Simulation summary

With MACE-MPA-0 (machine-learned potential), we obtain for Ga3P2As (space group #119) (constrained to the In3P2As lattice) an isotropic shear modulus μ (Hill approximation) of 28.39 GPa, a Young's modulus E in the Hill approximation of 55.53 GPa, an elastic constant C11 of 56.97 GPa, an elastic constant C12 of -7.68 GPa, an elastic constant C13 of 3.00 GPa and an elastic constant C33 of 49.12 GPa.